Calculated properties

With r²SCAN, we obtain for trigonal CdMgSSe [P3m1] a formation energy of -1.15 eV per atom.
With SevenNet-0 (machine-learned potential), we obtain for rhombohedral AlRu₈Nb₃ [R3m] a formation energy of -0.06 eV per atom.
With PBE+D3, we obtain for tetragonal AuLi₃Br₄ [I4/mmm] (remark: doubtful: it includes the strain energy of another functional's geometry) a formation energy of -1.26 eV per atom.
Calculations on trigonal Al₃Pt₂Ti [P3̄m1] with GGA-PBE yield a formation energy of -0.56 eV per atom.
Calculations on AlB2 [P6/mmm] with r²SCAN yield a formation energy of -0.05 eV per atom. When AlB2 (P6/mmm) is measured, the formation enthalpy is -67 kJ/mol, or -0.231 eV/atom (hexagonal).
Calculations on monoclinic Ni₂RuIrSi₄ [Pm] with r²SCAN (remark: doubtful: it includes the strain energy of another functional's geometry) yield a formation energy of -0.56 eV per atom.
Calculations on tetragonal ordered Zr₀.₅Ti₀.₅N [P4/mmm] with GGA-PBEsol yield a formation energy of -1.88 eV per atom.
With GGA-PBE, we obtain for cubic PbTiO3 [Pm-3m] a formation energy of -2.25 eV per atom. As measured, PbTiO3 (P4mm) has a formation enthalpy of -1195 kJ/mol, or -2.4765 eV/atom (298 K).
With rev-vdW-DF2, we obtain for monoclinic ordered Sn₀.₅Ge₀.₅Se [Cm] a formation energy of -0.36 eV per atom.
With PET-OMat-S (machine-learned potential), we obtain for In2Ga2PAs3 [Pm] a formation energy of -0.27 eV per atom.
With DFT-LDA, we obtain for hexagonal MoSbBr [P6̄m2] a formation energy of 0.02 eV per atom.
Calculations on SnMgSTe [Pmn21] with DFT-LDA yield a formation energy of -0.82 eV per atom.
With r²SCAN, we obtain for Na4HgAs2 [R-3m] a formation energy of -0.52 eV per atom.
With r²SCAN, we obtain for orthorhombic ordered LaMg₁.₅Cd₂.₅ [Amm2] a formation energy of -0.22 eV per atom.
With SevenNet-0 (machine-learned potential), we obtain for orthorhombic HfSrO₃ [Imma] a formation energy of -3.43 eV per atom. In the lab, HfSrO3 (monoclinic) shows a formation enthalpy of -1827 kJ/mol.
Calculations on tetragonal GaNaSe₂ [I4/mcm] with GGA-PBE yield a formation energy of -0.84 eV per atom.
With GGA-PBEsol, we obtain for monoclinic PdVPt₂Ge₂Si₂ [Pm] a formation energy of -0.48 eV per atom.
With WC, we obtain for rhombohedral Co₉MoTa₂ [R3m] (remark: doubtful: it includes the strain energy of another functional's geometry) a formation energy of -0.21 eV per atom.
Calculations on monoclinic Sn₄SSe₂Te [C2/m] with GGA-PBE (remark: doubtful: it includes the strain energy of another functional's geometry) yield a formation energy of -0.36 eV per atom.
With GGA-PBEsol, we obtain for tetragonal AlRuTi₂ [P4/mmm] a formation energy of -0.48 eV per atom.
With PET-MAD-S 1.6 (machine-learned potential), we obtain for rhombohedral Nb₂Hf₂CN₃ [R3̄m] a formation energy of -1.39 eV per atom.
With rev-vdW-DF2, we obtain for hexagonal B₂NSb [P6̄m2] a formation energy of 1.59 eV per atom.
Calculations on Ta4WMoC6 [P3m1] with GGA-PBE yield a formation energy of -0.38 eV per atom.
Calculations on cubic SnHf₃O₈ [P4̄3m] with GGA-PBE yield a formation energy of -3.01 eV per atom.
With DFT-LDA, we obtain for orthorhombic TaBiBa₂O₆ [Amm2] (starting from the monoclinic Cm structure) (remark: doubtful: it includes the strain energy of another functional's geometry) a formation energy of -2.85 eV per atom.
With PBE+D3(BJ), we obtain for trigonal GaB₃N₃P [P3m1] a formation energy of 0.14 eV per atom.
With MACE-MPA-0 (machine-learned potential), we obtain for orthorhombic AlInO₃ [Imma] a formation energy of -2.36 eV per atom.
Calculations on monoclinic ordered Sn₀.₁Si₀.₄Ge₀.₅ [Cm] with r²SCAN (remark: doubtful: it includes the strain energy of another functional's geometry) yield a formation energy of 0.05 eV per atom.
With MACE-MPA-0 (machine-learned potential), we obtain for hexagonal MoNbTe₄ [P6̄m2] (remark: doubtful: it includes the strain energy of another functional's geometry) a formation energy of -0.38 eV per atom.
With MACE-MPA-0 (machine-learned potential), we obtain for NbWS3Te [P3m1] (remark: doubtful: it includes the strain energy of another functional's geometry) a formation energy of -0.70 eV per atom.
With MACE-MPA-0 (machine-learned potential), we obtain for trigonal ZnCd₂MgS₄ [P3m1] (P3m1 ordering, 20% unlike pairs) a formation energy of -0.86 eV per atom.
With DFT-LDA, we obtain for trigonal ReTa₂NbS₈ [P3m1] (remark: doubtful: it includes the strain energy of another functional's geometry) a formation energy of -1.05 eV per atom.